Simulation summary

InGaSSe (R3m)
functional: PBEsol+D3(BJ)
directional harmonic mean hole mass ⟨1/m_h*⟩⁻¹: 0.226 m_0

CaIn2Al2 (Imm2), on the lattice of SrIn2Al2
functional: DFT-PBEsol
DOS near E_F (about ±0.2 eV): 0.309 states/eV per atom